Calculated properties

NaCa₃MgFeSi₄O₁₄ (P1, no. 1) was studied in r2SCAN, where its formation energy equals -3.0 eV/atom.